Computed values

| crystal | system | functional | result |
|---|---|---|---|
| aluminium nitride | Ti_Al, charge 0, spin 1/2, about Cs symmetry, nucleus: Al with 4 N at 1.88 to 1.90 Å, 3.03 Å from the atom with the most spin, mean of 2 alike | r2SCAN on HSE06 geometries | ²⁷Al quadrupolar coupling constant -1.77 MHz; Voronoi atomic spin population ρ 0.005 electrons |
| theta-aluminum(III) oxide | V_O–Si_Al, charge 0, spin 1/2, on the Al site with 4 O at a mean 1.77 Å and the O site with 3 Al at a mean 1.79 Å, about C1 symmetry, nucleus: Al with 5 O at 1.87 to 2.04 Å, with the most spin | HSE | ²⁷Al quadrupolar coupling constant 3.48 MHz; asymmetry parameter of the electric-field-gradient (EFG) tensor 0.67; Voronoi atomic spin population ρ 0.289 electrons; atomic s spin population ρ_s (PAW sphere) 0.057 electrons; PAW-sphere p spin population of the atom 0.053 electrons; atomic d spin population ρ_d (PAW sphere) 0.012 electrons |